trigonal NaTl2CrCl6(11-20) surface [P-3m1] (10.3-Å-thick slab) was studied in HISS, where its theoretical electronic band gap equals 4.49 eV.

Within r2SCAN meta-GGA, Au5Ag7 [Pmm2] is found to have an a-axis length of 2.931 Å, a unit-cell parameter b of 8.796 Å and a lattice constant c of 8.083 Å.

Within r²SCAN+D3(BJ)-ATM, the neutral point defect V_Y in monoclinic La2YLuO6 [P21/c] (cell size N_atoms = 40) is found to have a theoretical largest eigenvalue gap in the neighborhood of the Fermi level of 4.332 eV and a theoretical occupied-unoccupied gap of 0.000 eV.

Within vdW-DF3-opt1, orthorhombic W7Ag(0 1 0) surface [Cmmm] (4.4-Å-thick slab) is found to have a near-Fermi-level density of states (DOS, window half-width ≈ 0.2 eV) of 0.860 states/eV per atom.

cubic Ag3Sn [Pm-3m] was studied in r2SCAN meta-GGA, where its a-axis length equals 4.226 Å.

triclinic Hf5In2 [P-1] was studied in DFT (PBEsol), where its a-axis length equals 3.104 Å, its unit-cell parameter b equals 6.996 Å and its lattice constant c equals 7.641 Å.

Within HSE06 hybrid DFT, orthorhombic Pd4Se [Fdd2] (remark: doubtful: it includes the strain energy of another functional's geometry) is found to have a ΔEf of -0.23 eV/atom.

Within SevenNet-0 (machine-learned potential), orthorhombic Cd2Sn2As3P [Fmm2] is found to have a mean atomic volume of 28.5 Å3/atom.

Within vdW-DF, the point defect Zn_Hg (next to 2 Se and 2 Te) in orthorhombic Hg3SeTe2 [Imm2] (1/15 substitution) (remark: doubtful: it includes the strain energy of another functional's geometry) is found to have a ΔE_sub of -0.64 eV.

Within vdW-DF2, the neutral point defect Au_Ag in trigonal SrAu2AgZn2 [P-3m1] (36-atom cell, chemical potentials of the pure elements) (remark: doubtful: it includes the strain energy of another functional's geometry) is found to have an E_form of -0.19 eV.

Within r2SCAN meta-GGA, the (001) surface of WRh2 [I41/amd] (22.9 Å film) is found to have a work function φ of 4.98 eV.

Within WC, the (110) surface of K3NbSe2Te2 [Fmm2] (20.2 Å film) is found to have an E_vac − E_VBM of 4.96 eV.

Within PBEsol+DMFT, a (110) film of MnNi2Al3 (~8 Å thick) is found to have a highest long-lived on-site d-electron moment in the paramagnetic (PM) phase of 2.944 μ_B and a largest instantaneous d-shell moment m_inst of 3.217 μ_B.

C14 Be2Re(10-10) surface (7.5-Å-thick slab) was studied in DFT (PBEsol), where its surface energy equals 3.94 J/m2.

Within DFT-LDA, hexagonal Ba4Rh2AuZn [P-6m2] is found to have a near-Fermi-level density of states (DOS, window half-width ≈ 0.2 eV) of 0.796 states/eV per atom.

Within r²SCAN+D3(BJ), tetragonal AgCu9 [P4/m] (remark: doubtful: it includes the strain energy of another functional's geometry) is found to have a ΔEf of 0.05 eV/atom.